Computed values

mBEEF run on C11b Cr2Al (#139) finished: electronic density of states near the Fermi level (within about 0.2 eV) = 0.685 states/eV per atom, average vF = 3.418 10⁵ m/s
hybrid DFT (HSE06) run on Ba2IrZnN (P4/mmm) finished: electronic density of states near the Fermi level (within about 0.2 eV) = 0.423 states/eV per atom, G_VRH = 31.87 GPa, polycrystalline Young's modulus (Hill) = 81.61 GPa, C11 = 94.40 GPa, C12 = 17.36 GPa, C13 = 25.17 GPa
HSE03 run on V3Se (Pm-3n), on the lattice of Nb3Se finished: electronic density of states near the Fermi level (within about 0.2 eV) = 0.803 states/eV per atom
optB88-vdW run on scandium ruthenium cobalt carbide ScRuCo2C (#123), (001)-plane biaxial strain: +2% finished: electronic density of states near the Fermi level (within about 0.2 eV) = 0.449 states/eV per atom, spin polarisation near the Fermi level = -49.91 %, largest on-site spin moment = 0.560 μ_B, total energy per atom referenced to zero strain = 12.70 meV/atom, half-trace of the in-plane stress tensor (compression negative) = 8.273 GPa
r2SCAN+SOC run on Ca6PtAg intermetallic (#38) finished: electronic density of states near the Fermi level (within about 0.2 eV) = 0.715 states/eV per atom
DFT (r2SCAN) run on ScGa3 intermetallic (#225) finished: electronic density of states near the Fermi level (within about 0.2 eV) = 0.647 states/eV per atom, average vF = 7.214 10⁵ m/s
DFT (r2SCAN) run on InY4Ga3 intermetallic (#123) finished: electronic density of states near the Fermi level (within about 0.2 eV) = 0.425 states/eV per atom
r2SCAN+rVV10+SOC run on IrAgCuGa (F-43m) finished: electronic density of states near the Fermi level (within about 0.2 eV) = 0.353 states/eV per atom, average vF = 7.310 10⁵ m/s
DFT (PBEsol) run on Fr2WOCl5 (#107), under biaxial strain of +3% in the (001) plane, other dimensions fixed (remark: doubtful: the average over energy may be far from the value at the Fermi level itself, and can even change the other way) finished: electronic density of states near the Fermi level (within about 0.2 eV) = 0.524 states/eV per atom
DFT (r2SCAN) run on Ti4AuAg intermetallic (#123) finished: electronic density of states near the Fermi level (within about 0.2 eV) = 0.483 states/eV per atom, polarization-averaged intraband plasma energy = 3.710 eV, Drude ħω_p (ab-plane component) = 3.693 eV, unscreened plasma frequency along c = 3.742 eV, ρ0λ averaged over transport directions = 17.10 10⁻¹⁶ Ω m², ρ0λ within the basal plane = 18.47 10⁻¹⁶ Ω m²
HISS run on TiPtAl intermetallic (#194) finished: electronic density of states near the Fermi level (within about 0.2 eV) = 0.462 states/eV per atom
DFT (r2SCAN) run on AgCu2 intermetallic (#194) finished: electronic density of states near the Fermi level (within about 0.2 eV) = 0.279 states/eV per atom, polarization-averaged intraband plasma energy = 8.610 eV, Drude ħω_p (ab-plane component) = 8.669 eV, unscreened plasma frequency along c = 8.491 eV, ρ0λ averaged over transport directions = 7.941 10⁻¹⁶ Ω m², ρ0λ within the basal plane = 7.657 10⁻¹⁶ Ω m²
LDA+SOC run on A15 Nb3Si (Pm-3n), +3% biaxial strain in the (001) plane finished: electronic density of states near the Fermi level (within about 0.2 eV) = 1.303 states/eV per atom
DFT (PBEsol) run on zirconium gold phosphide ZrAu5P (#123) finished: electronic density of states near the Fermi level (within about 0.2 eV) = 0.578 states/eV per atom
DFT (PBEsol) run on TaCuAg intermetallic (#129) finished: electronic density of states near the Fermi level (within about 0.2 eV) = 0.470 states/eV per atom, C11 = 243.4 GPa, C12 = 121.2 GPa, C13 = 134.1 GPa, C33 = 183.1 GPa, C44 = 65.21 GPa
HSE12 run on hafnium molybdenum nickel silicide HfMoNiSi2 (#119), cell parameters taken from HfCoNiSi2 finished: electronic density of states near the Fermi level (within about 0.2 eV) = 0.414 states/eV per atom